Calculated properties

DFT-PBEsol gives tetragonal NaZnAsO4 (I-4) (remark: without LO-TO splitting) a highest phonon wavenumber at q = 0 (without LO–TO splitting) of 805 cm^-1.
BEEF-vdW gives orthorhombic Cs4Cu3Ag (Pmm2) (remark: without LO-TO splitting) a highest phonon wavenumber at q = 0 (without LO–TO splitting) of 149 cm^-1.
DFT-PBEsol gives rhombohedral Al5As2P3 (R3m) (-1.5% biaxial strain in the (0001) plane) (remark: without LO-TO splitting) a highest phonon wavenumber at q = 0 (without LO–TO splitting) of 460 cm^-1.
DFT-r2SCAN predicts that tetragonal PdPtNi2 (P4/mmm) (on the lattice of FePtNi2) (remark: without LO-TO splitting) has a highest phonon wavenumber at q = 0 (without LO–TO splitting) of 277 cm^-1.
DFT-r2SCAN predicts that Li2TiN2 (P-3m1) (-1.2% uniaxial strain along [1-100]) (remark: without LO-TO splitting) has a highest phonon wavenumber at q = 0 (without LO–TO splitting) of 705 cm^-1.
DFT-r2SCAN predicts that Si4GeSn3 (R3m) (+2% biaxial strain in the (0001) plane, other dimensions held) (remark: without LO-TO splitting) has a highest phonon wavenumber at q = 0 (without LO–TO splitting) of 449 cm^-1.
DFT-PBEsol gives rhombohedral La2CoSn (R3m) (remark: without LO-TO splitting) a highest phonon wavenumber at q = 0 (without LO–TO splitting) of 191 cm^-1.
DFT-PBEsol gives L12 Ni3Sn (Pm-3m) (+1.6% uniaxial strain along [001], other dimensions held) (remark: without LO-TO splitting) a highest phonon wavenumber at q = 0 (without LO–TO splitting) of 255 cm^-1.